DFT results

formula, case, method, remark, segregation energy from a substitutional site in bulk Mo (negative if bound) [eV]
Ga at the Σ7 (321)[1̄11] symmetric tilt grain boundary in bcc Mo, "substituted for the most compressed Mo atom, one solute atom per 0.93 nm² of grain boundary", r²SCAN, this method missed its lab check, -0.70